Simulation summary

Task: estimate the r2SCAN+D3(BJ) result for Ti3Sn2S5Se5 (P3m1) (under 6 GPa) (remark: without LO-TO splitting).
Answer: highest phonon wavenumber at q = 0 (without LO–TO splitting) 380 cm^-1

Q: What does DFT-PBEsol give for RbAgPbF6 (P312) (remark: without LO-TO splitting)?
A: The highest phonon wavenumber at q = 0 (without LO–TO splitting) is 465 cm^-1.

Task: estimate the PET-OMat-S (machine-learned potential) result for LaRu2Si2N (I4/mmm) (+1.5% uniaxial strain along [110]) (remark: without LO-TO splitting).
Answer: highest phonon wavenumber at q = 0 (without LO–TO splitting) 966 cm^-1

Task: estimate the DFT-PBEsol result for cristobalite-type PNO (I212121) (remark: without LO-TO splitting).
Answer: highest phonon wavenumber at q = 0 (without LO–TO splitting) 1252 cm^-1